One impact of a neutral 25 eV Ne atom on bare W(110) (incident along the normal, aimed at a point 0.1 Å from the highest W atom, on a line that passes 0.10 Å from W at the top and 1.48 Å from W 2.1 Å below the top, slab at 0 K) was studied in r²SCAN molecular dynamics (remark: one trajectory, not a mean), where its Ne kinetic energy after reflection equals 17.33 eV, its energy ratio E_1/E_0 of the scattered Ne projectile equals 69.3 %, its polar emission angle of reflected neon, measured from the target normal equals 9 degrees and its lab-frame scattering angle of reflected Ne w.r.t. its incident direction equals 171 degrees.